First-principles data

compound & system & theory & remark & shortest edge of the pseudocubic cell [Å] & middle edge of the pseudocubic cell [Å] & longest edge of the pseudocubic cell [Å] \\
\hline
t-phase ZrO$_{2}$ (space group P42/nmc) & epitaxial constraint: polar phase (101), biaxial strain -2%, orientation chosen by lowest energy for this phase & r²SCAN & not checked against measurements & 4.970 & 5.119 & 5.243 \\
La-doped monoclinic HfO$_{2}$ (P21/c) with La on 6.25% of cation sites and charge-compensating vacancies on 1.56% of O sites & in-plane cell vectors of the polar phase's (111) plane scaled by +2% biaxial strain, own orientation of lowest energy, one special quasi-random Hf$_{30}$La$_{2}$O$_{63}$ cell & r²SCAN & not checked against measurements & 4.989 & 5.156 & 5.332 \\
P21/c monoclinic HfO$_{2}$ with cation-site Y (6.25%) and anion-site F (3.12%) & zero stress, one Hf$_{30}$Y$_{2}$O$_{62}$F$_{2}$ special quasirandom structure (SQS) & DFT-LDA & not checked against measurements & 5.076 & 5.150 & 5.240 \\
antipolar orthorhombic (Pbca) Hf0.5Zr0.5O2 with Nb on 12.5% of the cation sites and compensating vacancies on 3.12% of the cation sites & stress-free, one quasi-random Zr14Hf13Nb4O64 cell & DFT-LDA & not checked against measurements & 4.941 & 5.003 & 5.186 \\
HfO$_{2}$ (polar orthorhombic Pca2₁) doped with Ba on 3.12% of the cation sublattice and charge-balanced by vacancies on 1.56% of O sites & in-plane cell vectors of the polar phase's (111) plane scaled by +2% biaxial strain, own orientation of lowest energy, one special quasi-random Hf$_{31}$BaO$_{63}$ cell & GGA-PBEsol & not checked against measurements & 5.063 & 5.099 & 5.296 \\
polar Pca2₁ phase of Hf$_{0.5}$Zr$_{0.5}$O$_{2}$ with 6.25 cat.% Ce & in-plane cell vectors of the polar phase's (001) plane scaled by 0% biaxial strain, own orientation of lowest energy, one special quasi-random Hf$_{15}$Zr$_{15}$Ce$_{2}$O$_{64}$ cell & r2SCAN+rVV10 & not checked against measurements & 5.067 & 5.092 & 5.270 \\
P42/nmc tetragonal HfO$_{2}$ containing 3.12% scandium and 3.12% tantalum on the metal sites & zero stress, one Hf$_{30}$ScTaO$_{64}$ special quasirandom structure (SQS) & DFT-LDA & not checked against measurements & 4.999 & 5.001 & 5.101 \\
monoclinic (P21/c) ZrO2 with La on 12.5% of the cation sites and compensating vacancies on 3.12% of the O sites & clamped to the polar phase's (001) plane at -2% biaxial strain, in its own lowest orientation, one quasi-random Zr28La4O62 cell & r2SCAN+rVV10 & not checked against measurements & 5.037 & 5.169 & 5.461 \\
o-HfO$_{2}$ (Pbcn) & epitaxial constraint: polar phase (001), biaxial strain -3%, orientation chosen by lowest energy for this phase & GGA-PBEsol & not checked against measurements & 4.867 & 5.071 & 5.800 \\
antipolar orthorhombic (Pbca) Hf$_{0.5}$Zr$_{0.5}$O$_{2}$ doped with 6.25 cat.% Ti & in-plane cell vectors of the polar phase's (001) plane scaled by +3% biaxial strain, own orientation of lowest energy, one special quasi-random Hf$_{15}$Zr$_{15}$Ti$_{2}$O$_{64}$ cell & GGA-PBEsol & not checked against measurements & 4.866 & 5.164 & 5.391 \\
antipolar Pbca phase of Hf$_{0.5}$Zr$_{0.5}$O$_{2}$ with Sb substituted on 6.25% of the cation sites and 1.56% of the O sites vacant for charge compensation & zero stress, one Hf$_{15}$Zr$_{15}$Sb$_{2}$O$_{63}$ special quasirandom structure (SQS) & GGA-PBEsol & not checked against measurements & 5.016 & 5.084 & 5.253 \\
Hf$_{0.5}$Zr$_{0.5}$O$_{2}$ (polar orthorhombic Pca2₁) doped with Ca on 3.12% of the cation sublattice and charge-balanced by vacancies on 1.56% of O sites & in-plane cell vectors of the polar phase's (111) plane scaled by +3% biaxial strain, own orientation of lowest energy, one special quasi-random Zr$_{16}$Hf$_{15}$CaO$_{63}$ cell & GGA-PBEsol & not checked against measurements & 5.105 & 5.119 & 5.306 \\
monoclinic P21/c ZrO$_{2}$ doped with 6.25% Ti on the cation sites & in-plane cell vectors of the polar phase's (111) plane scaled by +1% biaxial strain, own orientation of lowest energy, one special quasi-random Zr$_{30}$Ti$_{2}$O$_{64}$ cell & r²SCAN & not checked against measurements & 4.947 & 5.118 & 5.311 \\
antipolar orthorhombic (Pbca) HfO2 with Al on 6.25% of the cation sites and compensating vacancies on 1.56% of the O sites, with the dopants filling adjacent cation planes in turn, normal to the polar phase's c axis & Hf$_{30}$Al$_{2}$O$_{63}$ supercell, cell shape and volume relaxed to zero stress & DFT-LDA & not checked against measurements & 4.935 & 4.988 & 5.148 \\
monoclinic (P21/c) ZrO2 with Sr on 3.12% of the cation sites and compensating vacancies on 1.56% of the O sites & clamped to the polar phase's (001) plane at +3% biaxial strain, in its own lowest orientation, one quasi-random Zr31SrO63 cell & DFT-LDA & not checked against measurements & 5.082 & 5.172 & 5.379 \\
antipolar Pbca phase of ZrO$_{2}$ with Gd substituted on 12.5% of the cation sites and 3.12% of the O sites vacant for charge compensation & zero stress, one Zr$_{28}$Gd$_{4}$O$_{62}$ special quasirandom structure (SQS) & DFT-LDA & not checked against measurements & 5.060 & 5.102 & 5.193 \\
P42/nmc tetragonal Hf$_{0.5}$Zr$_{0.5}$O$_{2}$ containing 6.25% lanthanum and 6.25% tantalum on the metal sites & in-plane cell vectors of the polar phase's (001) plane scaled by 0% biaxial strain, own orientation of lowest energy, one special quasi-random Hf$_{14}$Zr$_{14}$La$_{2}$Ta$_{2}$O$_{64}$ cell & r²SCAN & not checked against measurements; the tetragonal cell is distorted, and is tetragonal only on average; the atoms moved further after the cell was relaxed, which leaves some stress & 5.089 & 5.126 & 5.291 \\
P42/nmc tetragonal ZrO$_{2}$, Nd on 18.8% of cation sites, compensating O vacancies on 4.69% of O sites & zero stress, one Zr$_{26}$Nd$_{6}$O$_{61}$ special quasirandom structure (SQS) & r2SCAN+rVV10 & not checked against measurements; the tetragonal cell is distorted, and is tetragonal only on average; nearer to cubic than to tetragonal & 5.180 & 5.188 & 5.199 \\
monoclinic (P21/c) Hf0.5Zr0.5O2 with Ce on 12.5% of the cation sites & clamped to the polar phase's (001) plane at +2% biaxial strain, in its own lowest orientation, one quasi-random Hf14Zr14Ce4O64 cell & r²SCAN & not checked against measurements & 5.201 & 5.207 & 5.411 \\
antipolar orthorhombic (Pbca) HfO$_{2}$ doped with 6.25 cat.% Ce & in-plane cell vectors of the polar phase's (001) plane scaled by 0% biaxial strain, own orientation of lowest energy, one special quasi-random Hf$_{30}$Ce$_{2}$O$_{64}$ cell & DFT-LDA & not checked against measurements & 4.986 & 5.006 & 5.200 \\
P42/nmc tetragonal ZrO$_{2}$, Fe on 18.8% of cation sites, compensating O vacancies on 4.69% of O sites & zero stress, one Zr$_{26}$Fe$_{6}$O$_{61}$ special quasirandom structure (SQS) & HSE & not checked against measurements; the tetragonal cell is distorted, and is tetragonal only on average & 5.054 & 5.074 & 5.142 \\
Mg-doped monoclinic HfO$_{2}$ (P21/c) with Mg on 3.12% of cation sites and charge-compensating vacancies on 1.56% of O sites & in-plane cell vectors of the polar phase's (111) plane scaled by -3% biaxial strain, own orientation of lowest energy, one special quasi-random Hf$_{31}$MgO$_{63}$ cell & r²SCAN & not checked against measurements; the monoclinic phase is strongly distorted & 5.018 & 5.138 & 5.332 \\
yttrium and tantalum co-doped Hf$_{0.5}$Zr$_{0.5}$O$_{2}$, monoclinic P21/c polymorph, 6.25% and 6.25% of cation sites respectively & in-plane cell vectors of the polar phase's (001) plane scaled by -2% biaxial strain, own orientation of lowest energy, one special quasi-random Hf$_{14}$Zr$_{14}$Y$_{2}$Ta$_{2}$O$_{64}$ cell & r2SCAN+rVV10 & not checked against measurements & 4.949 & 5.150 & 5.354 \\
antipolar Pbca phase of ZrO$_{2}$ with Y and Mo substituted on 12.5% and 6.25% of the cation sites, respectively & zero stress, one Zr$_{26}$Y$_{4}$Mo$_{2}$O$_{64}$ special quasirandom structure (SQS) & DFT-LDA & not checked against measurements & 5.014 & 5.053 & 5.226 \\